First-principles data

We ran r²SCAN+rVV10 on a vacant O site at the 180° domain wall lying in the (010) plane of the polar o-phase (Pca2₁) of HfO2 (with the tetragonal pattern kept and the polar layers in register, at +1% biaxial strain across the polar axis, charge +2, defect at (0.25, 0.75, 0.25) of the non-polar parent's cell, 3-fold O site, one defect per 53 Å² of wall, wall moving with oxygen staying in its cation tetrahedron) (remark: not checked against measurements; the wall slides freely from some places; uncorrected for its images' field, which can attract the wall) and found that its overall DW propagation barrier across the defect site (easier direction) is 0.886 eV and its overall migration barrier of the domain wall past the defect in the harder direction is 0.906 eV.

We ran HSE06 on r²SCAN+rVV10 geometries on an Al-site vacancy defect within a 180° ferroelectric domain wall lying in the (21-30) plane of wurtzite AlN (IDB* model, kink interval 2½ cells, step mechanism: kink motion, charge: -3, wall area per defect: 123 Å²) (remark: not checked against measurements; uncorrected for its images' field, which can attract the wall) and found that its overall DW propagation barrier across the defect site (easier direction) is 2.213 eV and its overall migration barrier of the domain wall past the defect in the harder direction is 2.253 eV.

We ran LDA on r²SCAN+rVV10 geometries on strontium substituted for hafnium at the head-to-tail 90° domain wall on the (011) plane of HfO2 (space group Pca2_1) (twinning operation (a,c,b) with b and c exchanged, wall area per defect 74 Å², defect charge state -2, at (x, y, z) = (0, 0, 0) in the nonpolar parent cell, oxygen not exiting its cation tetrahedron during wall migration) (remark: not checked against measurements; the periodic cell distorts the wall's potential step; the wall slides freely from some places; uncorrected for its images' field, which can attract the wall) and found that its overall DW propagation barrier across the defect site (easier direction) is 0.454 eV and its overall migration barrier of the domain wall past the defect in the harder direction is 0.638 eV.

We ran r²SCAN on r²SCAN+rVV10 geometries on a vacant O site at the 180° domain wall lying in the (010) plane of the polar o-phase (Pca2₁) of Hf0.5Zr0.5O2 (with the tetragonal pattern kept and the polar layers in register, cations ordered in planes that alternate along c, at -1% biaxial strain across the polar axis, charge 0, defect at (0.25, 0.75, 0.25) of the non-polar parent's cell, 3-fold O site, one defect per 53 Å² of wall, wall moving with oxygen staying in its cation tetrahedron) (remark: not checked against measurements; the wall slides freely from some places) and found that its overall DW propagation barrier across the defect site (easier direction) is 0.207 eV and its overall migration barrier of the domain wall past the defect in the harder direction is 0.238 eV.